Computed values

## Ru7Fe [Fm-3m, no. 225]
BEEF-vdW results
net spin moment: 0.20 μB/atom

## Mn2SSe2 [R-3m, no. 166]
DFT-LDA results
net spin moment: 1.42 μB/atom